Simulation summary

Calculations on a-(In2O3)0.487(Ga2O3)0.252(WO3)0.261 with r²SCAN+rVV10 (remark: a learned potential made the glass) yield a density (d) of 6.417 g/cm^3, a Young modulus of 97.6 GPa, a cation coordination number (mean) of 5.24, an average bond length of 2.039 Å and an energy of formation ΔEf of -1.94 eV atom⁻¹.
Calculations on Co85Y5B10 metallic glass (at.%) with DFT-r2SCAN (remark: a learned potential made the glass) yield a density (d) of 8.215 g/cm^3, a ⟨CN⟩ of 12.2, an average bond length of 2.505 Å and an energy of formation ΔEf of 0.0503 eV atom⁻¹.
With DFT-r2SCAN, we obtain for Fe67Ni5Si10P18 metallic glass (at.%) (remark: a learned potential made the glass) a density (d) of 6.912 g/cm^3, a ⟨CN⟩ of 12.0, an average bond length of 2.544 Å and an energy of formation ΔEf of -0.158 eV atom⁻¹.
With r²SCAN+rVV10, we obtain for amorphous P5Te66Se29 (remark: a learned potential made the glass) a density (d) of 5.249 g/cm^3, a Young modulus of 15.8 GPa, a ⟨CN⟩ of 2.22, an average bond length of 2.666 Å and an energy of formation ΔEf of 0.106 eV atom⁻¹.
With r²SCAN+rVV10, we obtain for a-(Al2O3)0.7(Ta2O5)0.3 (remark: a learned potential made the glass) a density (d) of 5.151 g/cm^3, a Young modulus of 131 GPa, a cation coordination number (mean) of 4.94, an average bond length of 1.869 Å and an energy of formation ΔEf of -3.14 eV atom⁻¹.
With r²SCAN+rVV10, we obtain for amorphous Zn52Ga23Si13Sn12 oxide (remark: a learned potential made the glass) a density (d) of 5.225 g/cm^3, a Young modulus of 101 GPa, a cation coordination number (mean) of 4.53, an average bond length of 1.943 Å and an energy of formation ΔEf of -1.92 eV atom⁻¹.
With DFT-r2SCAN, we obtain for amorphous W56N39Pd5 (remark: a learned potential made the glass) a density (d) of 14.55 g/cm^3 and an energy of formation ΔEf of 0.00135 eV atom⁻¹.
With r²SCAN+rVV10, we obtain for a-(Al2O3)0.389(SiO2)0.417(TiO2)0.194 (remark: a learned potential made the glass) a density (d) of 2.907 g/cm^3, a Young modulus of 105 GPa, a cation coordination number (mean) of 4.43, an average bond length of 1.768 Å and an energy of formation ΔEf of -3.11 eV atom⁻¹.
Calculations on a-(Nb2O5)0.41(La2O3)0.39(Al2O3)0.2 with r²SCAN+rVV10 (remark: a learned potential made the glass) yield a density (d) of 5.111 g/cm^3, a Young modulus of 79.9 GPa, a cation coordination number (mean) of 6.07, an average bond length of 2.204 Å and an energy of formation ΔEf of -3.30 eV atom⁻¹.
Calculations on amorphous Ti60Ta21Nb19 oxide with r²SCAN+rVV10 (remark: a learned potential made the glass) yield a density (d) of 5.061 g/cm^3, a Young modulus of 107 GPa, a cation coordination number (mean) of 5.55, an average bond length of 1.939 Å and an energy of formation ΔEf of -3.15 eV atom⁻¹.
With r²SCAN+rVV10, we obtain for amorphous Ge40Se60 (remark: a learned potential made the glass) a density (d) of 4.453 g/cm^3, a Young modulus of 22.2 GPa, a ⟨CN⟩ of 2.76 and an energy of formation ΔEf of -0.180 eV atom⁻¹.
With DFT-r2SCAN, we obtain for Co56Zr11Hf9B24 metallic glass (at.%) (remark: a learned potential made the glass) a density (d) of 8.872 g/cm^3, an average bond length of 2.519 Å and an energy of formation ΔEf of -0.183 eV atom⁻¹.